First-principles data

TiVO4 (P2/c, #13)
functional: r²SCAN+U
magnitude of the V quadrupole coupling constant: 9.51 MHz
highest nuclear quadrupole resonance frequency of vanadium: 2.04 MHz

NdCu2Si2 (I4/mmm, #139)
functional: r²SCAN
volume: 16.4 Å^3/atom

Fe4Sb3 (C2/m)
functional: r²SCAN
magnetisation μ0M: 0.97 T
spin polarization at EF: -19 %

Na2(SH)Br (P2_1/m, #11)
functional: r²SCAN
number of 1s electrons per hydrogen atom in filled states: 0.5
normalized first moment of the occupied H 1s projected density of states about the VBM: -4.33 eV
number of 3p electrons per sulfur atom in filled states: 5.0
normalized first moment of the occupied S 3p projected density of states about the VBM: -1.42 eV
number of 4p electrons per bromine atom in filled states: 5.7
normalized first moment of the occupied Br 4p projected density of states about the VBM: -1.77 eV

Co4InGe6 (I-42m, #121)
functional: r²SCAN
PDOS(EF) of cobalt 3d orbitals per eV per atom of Co: 0.79
PDOS(EF) of indium 5s orbitals per eV per atom of In: 0.10
PDOS(EF) of indium 5p orbitals per eV per atom of In: 0.19
PDOS(EF) of germanium 4s orbitals per eV per atom of Ge: 0.047
PDOS(EF) of germanium 4p orbitals per eV per atom of Ge: 0.20

Sc10Sn3Bi3 (P-62m)
functional: r²SCAN
worst-axis resistivity scaling figure of merit ρ0 × λ: 68.1 ×10⁻¹⁶ Ω m²
degree of spin polarization of the current: 54 %

MnSn2SbSe5 (Cmc2_1, #36)
functional: r²SCAN+rVV10
largest sphere-integrated spin magnetic moment: 3.76 Bohr magnetons
altermagnetic stabilisation energy, min E_other − min EAM: -32 meV per magnetic atom

PdPtZn2 (Fm-3m, #225)
functional: r²SCAN
average Bader charge of Pd: -0.33 e
average Bader charge of Pt: -0.86 e
average Bader charge of Zn: 0.59 e

Y2IrAl8 (P4/mmm, #123)
functional: r²SCAN
volume: 18.5 Å^3/atom

CsPrS2 (R-3m, #166)
functional: r²SCAN+rVV10
average Bader charge of Cs: 0.79 e
average Bader charge of Pr: 1.97 e
average Bader charge of S: -1.38 e

Sr2Ga3Al4Sn (P-4m2, #115)
functional: r²SCAN
imaginary dielectric function ε2 (interband only) at 3 eV: 22
imaginary dielectric function ε2 (interband only) at 5 eV: 4.6

Dy2CF2 (P-3m1, #164)
functional: r²SCAN
remark: 4f levels left out
E_hull: 0.0 meV atom⁻¹
mass density: 8.55 g/cm^3

Pb2As2O5 (P21/c)
functional: r²SCAN
E_hull: 0.0 meV atom⁻¹
cohesive energy (E_coh): 4.20 eV atom⁻¹
mass density: 6.69 g/cm^3
formation energy per atom including spin-orbit coupling: -1.286 eV atom⁻¹
experimental value: density = 6.86 g/cm³ (paulmooreite, single crystal)

Rh2AuIn4 (R-3m, #166)
functional: r²SCAN
imaginary dielectric function ε2 (interband only) at 3 eV: 10
imaginary dielectric function ε2 (interband only) at 5 eV: 6.3

Ba2VSe3F2 (Pnma, #62)
functional: r²SCAN
magnetisation μ0M: 0.059 T

Nb6PtGa (I4/mmm)
functional: r²SCAN
worst-axis resistivity scaling figure of merit ρ0 × λ: 14.8 ×10⁻¹⁶ Ω m²